Q: What does HSE06 give for Al substituting for Zn in Ti5ZnGa2 (C2/m) (1 in 4)?
A: The ΔE_sub is -0.9 eV.

Q: What does r2SCAN give for substitutional Ta on the Sr site (Ta_Sr) in CaSrGe (#157) (1 in every 9 substituted)?
A: The ΔE_sub is 3.7 eV.

Task: estimate the r2SCAN+SOC result for substitutional Zr on the Sc site (Zr_Sc) (site 3 of 4) in InSc4YN6 (#156) (1 in every 12 substituted).
Answer: ΔE_sub -0.1 eV

Task: estimate the PBEsol result for Si substituting for Al in YGaAl2 (P4/mmm) (1 in 16).
Answer: ΔE_sub 0.1 eV

Task: estimate the PET-OMAD-S (machine-learned potential) result for substitutional Si on the C site (Si_C) in MAX-phase GaTa2C (1 in every 8 substituted).
Answer: ΔE_sub 3.5 eV

Q: What does r2SCAN give for substitutional Hg on the Ag site (Hg_Ag) in AgH3NBr (#11) (1 in every 8 substituted)?
A: The ΔE_sub is 0.9 eV.

Q: What does HSE06 give for substitutional Cd on the Ga site (Cd_Ga) (site 2 of 3) in Ga8NiMg2 (#65) (1 in every 24 substituted) (remark: doubtful: it includes the strain energy of another functional's geometry)?
A: The ΔE_sub is 0.1 eV.

Q: What does r2SCAN give for Ga substituting for N in PtN2 (Pa-3) (1 in 16)?
A: The ΔE_sub is 3.5 eV.

Q: What does LDA give for substitutional Ni on the Pb site (Ni_Pb) in clausthalite (PbSe) (1 in every 16 substituted) (remark: doubtful: it includes the strain energy of another functional's geometry)?
A: The ΔE_sub is 3.0 eV.

Q: What does MACE-MPA-0+D3(BJ) (machine-learned potential) give for substitutional P on the Se site (P_Se) (site 4 of 5) in Zr2Hf2S3Se5 (#1) (1 in every 10 substituted)?
A: The ΔE_sub is 1.8 eV.

Q: What does PBEsol give for Mn substituting for Ni in Pd3NiGa4 (R3) (1 in 4)?
A: The ΔE_sub is 0.8 eV.

Task: estimate the vdW-DF3-opt2 result for substitutional Se on the Cd site (Se_Cd) in rock-salt CdS (#225) (1 in every 27 substituted) (remark: doubtful: it includes the strain energy of another functional's geometry).
Answer: ΔE_sub 2.0 eV

Q: What does r2SCAN+SOC give for Mg substituting for Si in BaSi2 (P6/mmm) (1 in 24) (remark: doubtful: the cells may differ in a second way, such as a distortion that only some of them made, so their differences needn't come from the stated change)?
A: The ΔE_sub is -0.3 eV.

Task: estimate the PET-OMat-S+D3(BJ) (machine-learned potential) result for Te substituting for Sn in Sr2SnO4 (Cmce) (1 in 4).
Answer: ΔE_sub 2.6 eV

Task: estimate the HSE06 result for substitutional Bi on the Sn site (Bi_Sn) in TiSnO3 (#2) (1 in every 6 substituted).
Answer: ΔE_sub 1.7 eV

Q: What does PBEsol give for substitutional Ti on the Sc site (Ti_Sc) (site 2 of 3) in HfSc3C2Sb2 (#156) (1 in every 12 substituted)?
A: The ΔE_sub is 0.1 eV.

Task: estimate the r2SCAN result for Fe substituting for Te (site 1 of 5) in Ga7Te10 (R32) (1 in 20) (remark: doubtful: it includes the strain energy of another functional's geometry).
Answer: ΔE_sub 3.8 eV

Q: What does mBEEF give for substitutional Nb on the Hf site (Nb_Hf) (12-fold site) in Hf6GeAs2 (#157) (1 in every 18 substituted) (remark: doubtful: it includes the strain energy of another functional's geometry)?
A: The ΔE_sub is 0.4 eV.

Q: What does PBEsol give for substitutional Sn on the As site (Sn_As) in Ir4La2AsP3 (#115) (1 in every 4 substituted)?
A: The ΔE_sub is 1.5 eV.

Q: What does PBEsol give for substitutional Cd on the Ag site (Cd_Ag) (next to 12 Ag) in Cu2Ag3 (#123) (1 in every 24 substituted)?
A: The ΔE_sub is -0.3 eV.

Q: What does HSE06 give for Mn substituting for Mg in MgZr6Al (P4/mmm) (1 in 4)?
A: The ΔE_sub is 0.0 eV.

Q: What does PBEsol give for Mo substituting for Nb (next to 6 Nb and 2 Ti) in TiNb8 (I4/mmm) (1 in 24)?
A: The ΔE_sub is -0.2 eV.

Q: What does PBEsol give for substitutional P on the N site (P_N) in WTiN (#109) (1 in every 10 substituted)?
A: The ΔE_sub is 3.7 eV.

Q: What does HSE06 give for substitutional Mg on the In site (Mg_In) (site 2 of 4) in Ga3In4P3Sb4 (#1) (1 in every 8 substituted) (remark: doubtful: it includes the strain energy of another functional's geometry)?
A: The ΔE_sub is 0.3 eV.

Task: estimate the r2SCAN result for Ag substituting for Nb (6-fold site) in Ba5Nb4O15 (P-3m1) (1 in 4).
Answer: ΔE_sub 12.7 eV

Task: estimate the PBEsol result for substitutional Pt on the Pd site (Pt_Pd) in Sn3Ag5Au3Pd (#156) (1 in every 4 substituted).
Answer: ΔE_sub 0.2 eV

Task: estimate the rVV10 result for substitutional Ru on the Zr site (Ru_Zr) in CdI2-type ZrTe2 (1 in every 9 substituted).
Answer: ΔE_sub 2.8 eV

Q: What does PET-OMat-S (machine-learned potential) give for substitutional C on the B site (C_B) in NiFeB (#62) (1 in every 8 substituted)?
A: The ΔE_sub is 1.6 eV.

Task: estimate the r2SCAN result for substitutional Ga on the As site (Ga_As) in Ni5SiAs (#123) (1 in every 4 substituted).
Answer: ΔE_sub 0.1 eV

Task: estimate the PET-OMat-S (machine-learned potential) result for substitutional Be on the Mn site (Be_Mn) in Heusler Co2MnGe (1 in every 8 substituted).
Answer: ΔE_sub 0.0 eV

Task: estimate the rVV10 result for substitutional P on the Se site (P_Se) in ordered ZrS1.5Se0.5 (#12) (1 in every 6 substituted).
Answer: ΔE_sub 2.0 eV

Q: What does r2SCAN give for Zn substituting for Au (site 6 of 7) in Au13Cu2 (P-1) (1 in 26)?
A: The ΔE_sub is -0.5 eV.